DFT results

Crystal	System	Theory	Length of the Ge–F bond formed in the reaction, in the product geometry [Å]
H-terminated Ge(110) with one H per top-layer Ge atom	etch step (*Ge)(*GeH)GeF2 + F(g) → (*GeH)GeF3 + *Ge• (F• breaking the Ge-Ge back bond; once the site has reacted with 1 HF), 1.36 nm² surface cell	r²SCAN+rVV10	1.73